DFT results

When ScAlO3 (R32) is calculated with DFT (LDA) (remark: doubtful: it includes the strain energy of another functional's geometry), the heat of formation is -3.72 eV atom⁻¹.

When MoSi (P213) is calculated with DFT-PBE, the heat of formation is -0.36 eV atom⁻¹.